Simulation summary

Crystal; Functional; Remark; Result
interface of Ge with Si1−xSnx (x = 0.09375), coherently strained to (110)-oriented Si; HSE06 + SOC; -; "electron barrier from the first layer into the second -0.282 eV; hole barrier from the first layer into the second 0.659 eV; calculated first layer's gap 0.173 eV; calculated second layer's gap 0.550 eV"
interface of Si1−xGex (x = 0.90625) with ZnS0.5Se0.3125Te0.1875, coherently strained to (110)-oriented Ge; HSE06 + SOC; this method failed a lab check: barrier for electrons; electron barrier from the first layer into the second 0.0661 eV